DFT results

r²SCAN ΔSCF on r²SCAN+rVV10 geometries predicts that a surface N atom (bonded to H and 2 Si; 0.3 Å below the adsorbate-free surface's top heavy atom; one of 2 alike) beside reacted SiH3(NiPr2) (split into C6H14NSi (on N and Si), H (on Si) and 2 × H (on N)) on pristine β-Si3N4(0001) (coverage 0.67 per nm²) (remark: its lab check passed, but had no case like this; the surface is metastable, as it has a lower form; other products may be lower) has a core-level N 1s binding energy (from the vacuum level of the adsorbate-free surface, calibrated to one measured line) of 403.17 eV, a core-level N 1s binding-energy shift (relative to the substrate's own line) of 0.53 eV, an initial-state part of the N 1s shift (relative to the substrate's own line) of 0.07 eV and a final-state (screening) part of the N 1s shift (relative to the substrate's own line) of 0.46 eV.